First-principles data

compound  symmetry  functional  result  experiment
Cr2Te2Cl  Pnma  r2SCAN+rVV10  net moment 1.40 μB/atom  -
lead tin selenide (Pb4SnSe5)  R-3m, rhombohedral  r2SCAN+rVV10  net moment 0.00 μB/atom  -
thallium barium oxide (Tl4Ba3O5)  P-3m1, trigonal  HSE06  computed band gap 1.89 eV  -
thallium scandium selenide (TlScSe2)  P63/mmc, hexagonal  HSE06  computed band gap 0.84 eV  -
AgBS2  I-42d  PBE  net moment 0.00 μB/atom  -
Pr2BeSi2B3  Cmmm, orthorhombic  PBE  volume 15.5 Å³/atom  -
thallium indium arsenide (Tl6InAs3)  P21/m, monoclinic  r2SCAN+rVV10  density 9.04 g/cm³; cohesive energy 2.61 eV/atom; states at Fermi level 0.03 per eV per atom  -
barium uranium titanium oxide (Ba2UTiO6)  Fm-3m, cubic  r2SCAN  net moment 0.20 μB/atom  -
Rb2OsNbO6  Fm-3m  r2SCAN  energy of formation -2.03 eV/atom  -
potassium manganese oxide (K2MnO4)  C2/m, monoclinic  r2SCAN+U  density 2.83 g/cm³; energy above competing phases 12 meV/atom  K2MnO4 (Pnma): density 2.8 g/cm³ (296 K)
cesium europium aluminum telluride (Cs3EuAlTe4)  P1, triclinic  PBE  energy of formation -1.05 eV/atom  -
rubidium sodium thallium oxide (Rb2Na3TlO4)  Ibam, orthorhombic  r2SCAN  density 4.41 g/cm³; energy above competing phases 85 meV/atom; cohesive energy 3.04 eV/atom  -
vanadium molybdenum nitride (V2MoN3)  R-3m, rhombohedral  PBE  net moment 0.00 μB/atom  -
CuMnO2F2  Cmmm, orthorhombic  r2SCAN+rVV10  energy of formation -1.83 eV/atom  -
rubidium mercury fluoride (Rb2HgF2)  P4/nmm, tetragonal  HSE06  computed band gap 2.01 eV  -
Zr3Ti2Sb3As  P63/mcm, hexagonal  r2SCAN  net moment 0.00 μB/atom  -